First-principles data

PBE+SOC run on sulvanite-type copper tantalum sulfide (P-43m, cubic) (remark: doubtful: it includes the strain energy of another functional's geometry) finished: ΔH_f = -0.62 eV/atom
DFT (LDA) run on Hg1 Mg1 Se1 Te1 (R3m, rhombohedral) (remark: doubtful: it includes the strain energy of another functional's geometry) finished: ΔH_f = -0.62 eV/atom
PBEsol+D3(BJ) run on Si3SnC2 (P321) finished: ΔH_f = 0.25 eV/atom
MACE-MPA-0 (machine-learned potential) run on N3 Nb1 Ta2 (R32, rhombohedral) finished: ΔH_f = -1.09 eV/atom
DFT-PBEsol run on Cs2 Pt3 S4 (Fmmm, orthorhombic) finished: ΔH_f = -0.78 eV/atom
DFT-PBEsol run on Al2 O6 Sc1 Ti1 (R3, rhombohedral) finished: ΔH_f = -3.11 eV/atom
SCAN run on RbAuI3 (C2/m) (remark: doubtful: it includes the strain energy of another functional's geometry) finished: ΔH_f = -0.94 eV/atom
DFT-PBE run on Pt1 Ru1 (C2/m, monoclinic) (remark: doubtful: it includes the strain energy of another functional's geometry) finished: ΔH_f = 0.10 eV/atom
DFT-PBE run on Li8SeS3 (Pm-3m) finished: ΔH_f = -1.33 eV/atom
PBE+D3(BJ) run on B2 caesium chloride (remark: doubtful: it includes the strain energy of another functional's geometry) finished: ΔH_f = -2.11 eV/atom; vs experiment: formation enthalpy -433 kJ/mol (CsCl type, 298 K)
revPBE run on CoNiGeSi (Pmc21) (remark: doubtful: it includes the strain energy of another functional's geometry) finished: ΔH_f = -0.27 eV/atom
optB88-vdW run on Ge3 La2 Ru6 Si1 (P-6m2, hexagonal) (remark: doubtful: it includes the strain energy of another functional's geometry) finished: ΔH_f = -0.34 eV/atom